Computed values

Ge on Ga's site with added H near the interface of amorphous HfO2 on amorphous InGaZnO4, 2.9 Å into the amorphous InGaZnO4 from interface 1; r2SCAN meta-GGA (remark: one site in one model; one charge is only metastable; the glass itself may hold the carrier; includes a wider rearrangement of the stack; the same calculation in HSE06 missed its lab check); thermodynamic charge-state transition energy (+2/+1) measured from the valence band top of amorphous InGaZnO4: 2.38 eV; thermodynamic charge-state transition energy (+2/0) measured from the valence band top of amorphous InGaZnO4: 2.01 eV; thermodynamic charge-state transition energy (+1/0) measured from the valence band top of amorphous InGaZnO4: 1.64 eV
C on O's site with added H near the interface of amorphous SiO2 on amorphous InGaZnO4, 1.2 Å into the amorphous SiO2 from interface 1; HSE06 hybrid DFT (remark: one site in one model; the passivant doesn't stay bonded at the defect; includes a wider rearrangement of the stack; an unsure charge correction; this method missed its lab check); thermodynamic charge-state transition energy (+7/+5) measured from the valence band top of amorphous InGaZnO4: 1.10 eV; thermodynamic charge-state transition energy (+5/0) measured from the valence band top of amorphous InGaZnO4: 2.40 eV
oxygen vacancy with incorporated nitrogen near the interface between amorphous Al2O3 and the amorphous InGaZnO4 beneath it, 6.6 Å into the amorphous InGaZnO4 from interface 2; r2SCAN meta-GGA (remark: one site in one model; one charge is only metastable; the glass itself may hold the carrier; the defect moves or rebonds away from this site; includes a wider rearrangement of the stack; an unsure charge correction; the same calculation in HSE06 missed its lab check); thermodynamic charge-state transition energy (+4/+3) measured from the valence band top of amorphous InGaZnO4: 1.77 eV